With PBEsol on r²SCAN+rVV10 geometries, we obtain for a substrate-free Hf0.5Zr0.5O2 film 6 cation layers thick, cut parallel to the (-111) plane of the monoclinic P21/c crystal (Hf and Zr in alternate planes, bare, doped with 1 Ce for Hf per 44 Å² cell, dopants in the second cation layer) (remark: the same calculation in r2SCAN+rVV10 missed its lab check) an E_seg(Ce) vs. slab center, negative means segregation is favored of -0.043 eV per Ce.